Computed values

| crystal | space group | system | functional | Cauchy stress at 1% tensile strain [GPa] | Cauchy stress at 2.5% tensile strain [GPa] | Cauchy stress at 5% tensile strain [GPa] | Cauchy stress at 7.5% tensile strain [GPa] | Cauchy stress at 10% tensile strain [GPa] | Cauchy stress at 11.3% tensile strain [GPa] |
|---|---|---|---|---|---|---|---|---|---|
| Ru | P63/mmc | ordered alloy with Cr on 1 of 16 Ru sites, neutral Ru15Cr cell of symmetry P-6m2, in tension along [0001], other stresses relaxed | RPBE | 4.98 | 11.9 | 21.9 | 30.1 | 35.2 | 35.4 |